When neutral v_Ta (site 2 of 2) in TiAlTa2C4 (space group P2/m) (32-atom supercell) is calculated with r2SCAN, the mean outward NN displacement Δr around the defect is 0.075 Å and the largest displacement of a host atom is 0.095 Å. When a neutral Sb-on-Mn antisite (site 2 of 2) in Mn3Pd12Sb (space group P4/mmm) (32-atom cell) is calculated with r2SCAN, the mean outward NN displacement Δr around the defect is 0.024 Å and the largest displacement of a host atom is 0.084 Å. When a neutral S vacancy (site 6 of 8) in HfZr2TiS8 (space group Cm) (24-atom cell) is calculated with r²SCAN+D3(BJ), the mean outward NN displacement Δr around the defect is 0.046 Å and the largest displacement of a host atom is 0.114 Å. When neutral Ga_Zr in ZrGaSe (space group P4/nmm) (24-atom supercell) is calculated with r2SCAN, the mean outward NN displacement Δr around the defect is 0.089 Å and the largest displacement of a host atom is 0.178 Å. We ran r2SCAN on neutral v_Sc in LaScNi2Sn2 (space group C2/m) (24-atom supercell) and found that its mean outward NN displacement Δr around the defect is -0.037 Å and its largest displacement of a host atom is 0.212 Å. When neutral Cs_K in Cs2K2HgAs2 (space group R-3m) (28-atom supercell) is calculated with r2SCAN, the mean outward NN displacement Δr around the defect is 0.049 Å and the largest displacement of a host atom is 0.133 Å. We ran r2SCAN on neutral In_Co in InCoSb (space group F-43m) (24-atom supercell) and found that its mean outward NN displacement Δr around the defect is 0.208 Å and its largest displacement of a host atom is 0.225 Å. When a neutral La vacancy in MgLa2Si2 (space group P4/mbm) (30-atom cell) is calculated with r2SCAN, the mean outward NN displacement Δr around the defect is -0.018 Å and the largest displacement of a host atom is 0.107 Å. When neutral Ag_Sc in ScPdAuAg (space group I-4m2) (32-atom supercell) is calculated with r2SCAN, the mean outward NN displacement Δr around the defect is 0.005 Å and the largest displacement of a host atom is 0.055 Å. We ran r2SCAN on a neutral Se-on-S antisite (site 2 of 4) in HgZn3S2Se2 (space group P3m1) (48-atom cell) and found that its mean outward NN displacement Δr around the defect is 0.089 Å and its largest displacement of a host atom is 0.095 Å. We ran r2SCAN on neutral v_Nb in Nb2CrIr9 (space group P4/mmm) (48-atom supercell) and found that its mean outward NN displacement Δr around the defect is -0.019 Å and its largest displacement of a host atom is 0.084 Å. When a neutral Ti vacancy in SrCaTi2O6 (space group I-42m) (40-atom cell) is calculated with r2SCAN, the mean outward NN displacement Δr around the defect is 0.087 Å and the largest displacement of a host atom is 0.221 Å. We ran r2SCAN on neutral Va_Sb in Ti6VSb2 (space group P-62m) (27-atom supercell) and found that its mean outward NN displacement Δr around the defect is -0.018 Å and its largest displacement of a host atom is 0.206 Å. We ran r2SCAN on neutral v_Hf (site 3 of 3) in Hf3ZrC2N2 (space group P4mm) (32-atom supercell) and found that its mean outward NN displacement Δr around the defect is 0.124 Å and its largest displacement of a host atom is 0.131 Å. When a neutral S vacancy (next to 5 Cd and 1 Sn) in Cd3SnS4 (space group P4/mmm) (32-atom cell) is calculated with r2SCAN, the mean outward NN displacement Δr around the defect is -0.074 Å and the largest displacement of a host atom is 0.663 Å. When a neutral Cu vacancy (site 2 of 7) in Pd2Cu13 (space group P-1) (30-atom cell) is calculated with r2SCAN, the mean outward NN displacement Δr around the defect is -0.022 Å and the largest displacement of a host atom is 0.099 Å. When neutral v_Zn (next to 8 Pd and 4 Zn) in FePd6Zn5 (space group C2/m) (24-atom supercell) is calculated with PBEsol, the mean outward NN displacement Δr around the defect is -0.019 Å and the largest displacement of a host atom is 0.056 Å. We ran r2SCAN on neutral v_Pt in PtPd2Te6 (space group P-3m1) (36-atom supercell) and found that its mean outward NN displacement Δr around the defect is 0.107 Å and its largest displacement of a host atom is 0.244 Å. We ran r2SCAN on neutral v_Al (site 1 of 4) in Mo3Cu4Al4 (space group Cm) (33-atom supercell) and found that its mean outward NN displacement Δr around the defect is -0.018 Å and its largest displacement of a host atom is 0.237 Å. When neutral Mg_Fe in MgFeRhPt (space group F-43m) (32-atom supercell) is calculated with PBEsol, the mean outward NN displacement Δr around the defect is 0.059 Å and the largest displacement of a host atom is 0.067 Å. When a neutral Si-on-Zn antisite in ZnSiN2 (space group R3m) (28-atom cell) is calculated with r²SCAN+D3(BJ), the mean outward NN displacement Δr around the defect is -0.197 Å and the largest displacement of a host atom is 0.305 Å. We ran r²SCAN+D3(BJ) on neutral v_Se in As3Se2 (space group R-3m) (35-atom supercell) and found that its mean outward NN displacement Δr around the defect is 0.191 Å and its largest displacement of a host atom is 0.485 Å. When neutral v_Ga (next to 6 Ga) in Zn3Ga5 (space group R-3m) (32-atom supercell) is calculated with r2SCAN, the mean outward NN displacement Δr around the defect is -0.081 Å and the largest displacement of a host atom is 0.263 Å. When neutral v_O (next to 1 Ge and 2 Hf) in Hf2SnGeO8 (space group C2/m) (36-atom supercell) is calculated with r2SCAN, the mean outward NN displacement Δr around the defect is -0.107 Å and the largest displacement of a host atom is 0.632 Å.